Calculated properties

monoclinic NbGdO4 (ε_[010] = -2%, uniaxial) was studied in DFT-PBEsol, where its maximum first-shell bond length around gadolinium equals 2.416 angstrom and its mean transverse normal strain equals 0.459 %.